{"compound": "orthorhombic ordered Ta0.75Nb0.25W1.5Mo0.5", "space_group": "Immm", "method": "HSE06", "remark": "without LO-TO splitting", "maximum zone-center phonon frequency (no LO-TO splitting) [1/cm]": 265}
{"compound": "triclinic ordered GaInTe0.5S1.5Se", "space_group": "P1", "method": "r²SCAN", "remark": "doubtful", "hole eff. mass (directional harmonic avg.) [m_e]": 1.204}
{"compound": "orthorhombic intermetallic ZrPtPdAu", "space_group": "Pmmm", "method": "MACE-MPA-0 (machine-learned potential)", "remark": "without LO-TO splitting", "maximum zone-center phonon frequency (no LO-TO splitting) [1/cm]": 178}
{"compound": "ε-cobalt monosilicide", "system": "uniaxial strain ε = +1.5% along [111]", "method": "GGA-PBEsol", "energy difference ΔE with respect to the unstrained lattice [meV/atom]": 2.382, "uniaxial tensile stress (negative in compression) [GPa]": 4.749}
{"compound": "tetragonal intermetallic Cu4Sn", "space_group": "I4/m", "system": "(001) in-plane biaxial strain of +1.6%, no out-of-plane cell relaxation", "method": "HSE06", "remark": "without LO-TO splitting", "maximum zone-center phonon frequency (no LO-TO splitting) [1/cm]": 177}
{"compound": "trigonal Co4S3OCl4", "space_group": "P3m1", "method": "LDA", "remark": "doubtful: it includes the strain energy of another functional's geometry", "formation enthalpy [eV atom⁻¹]": -0.73}
{"compound": "tetragonal MgAg2GeSe4", "space_group": "I-4", "method": "GGA-PBEsol", "bulk modulus K [GPa]": 54}
{"compound": "tetragonal sodium gold chloride (NaAu2Cl3)", "space_group": "I4/mmm", "system": "constrained to the NaAg2Cl3 lattice", "method": "r²SCAN+D3(BJ)", "density of states within about 0.2 eV of the Fermi energy [states/eV per atom]": 0.134}